DFT results

[r²SCAN] (0001)-oriented trigonal YMg2As2 surface [No. 164], 13.7 Å film: electronic density of states near the Fermi level (within about 0.2 eV) = 0.414 states/eV per atom